{"compound": "YPt₃H", "space_group": "#194", "method": "PBEsol", "formation energy from the elements [eV atom⁻¹]": -0.82}
{"compound": "HfSeS", "space_group": "#156", "method": "r²SCAN+D4", "formation energy from the elements [eV atom⁻¹]": -1.68}
{"compound": "RbKSiF₆", "space_group": "#216", "method": "r²SCAN", "formation energy from the elements [eV atom⁻¹]": -3.41}
{"compound": "Zn2AlSbSe2", "space_group": "Pmn21", "method": "r²SCAN+rVV10", "formation energy from the elements [eV atom⁻¹]": -0.61}